DFT results

Cu2GeSSe2 (space group #44) / PET-MAD-S 1.6 (machine-learned potential) (remark: without LO-TO splitting) / highest-frequency Γ mode without LO–TO splitting 299 cm-1
Nb8Ni3Ru (space group #12), -3% biaxial (001) strain at constant perpendicular cell length / r2SCAN (remark: without LO-TO splitting) / highest-frequency Γ mode without LO–TO splitting 286 cm-1
NbWAl (space group #63) / PET-OMat-S (machine-learned potential) (remark: without LO-TO splitting) / highest-frequency Γ mode without LO–TO splitting 334 cm-1
Hf2CrMn2Fe (space group C2/m) / r2SCAN (remark: doubtful; without LO-TO splitting) / highest-frequency Γ mode without LO–TO splitting 345 cm-1
SrMg2F6 (space group #162) / PET-MAD-S 1.6+D3(BJ) (machine-learned potential) (remark: without LO-TO splitting) / highest-frequency Γ mode without LO–TO splitting 486 cm-1
GaNbO4 (space group #12) / PBEsol (remark: without LO-TO splitting) / highest-frequency Γ mode without LO–TO splitting 909 cm-1
CH2N4 (space group P1), at 6 GPa / rVV10 (remark: without LO-TO splitting) / highest-frequency Γ mode without LO–TO splitting 3294 cm-1
GaAlS2Se (space group Cm), -0.5% biaxial strain in the (100) plane / rVV10 (remark: without LO-TO splitting) / highest-frequency Γ mode without LO–TO splitting 474 cm-1
TiMoGeC3 (space group P3m1), +1.6% biaxial strain in the (0001) plane, other dimensions held / r2SCAN (remark: without LO-TO splitting) / highest-frequency Γ mode without LO–TO splitting 722 cm-1
MgBe2ZnS4 (space group #111), (001) plane strained biaxially by +2% / HSE06 (remark: without LO-TO splitting) / highest-frequency Γ mode without LO–TO splitting 548 cm-1
CaMgSbCl (space group R-3m) / r2SCAN+D3(BJ) (remark: without LO-TO splitting) / highest-frequency Γ mode without LO–TO splitting 270 cm-1
In7Sn2 (space group #162), (11-20) plane strained biaxially by +0.8% / r2SCAN (remark: without LO-TO splitting) / highest-frequency Γ mode without LO–TO splitting 97 cm-1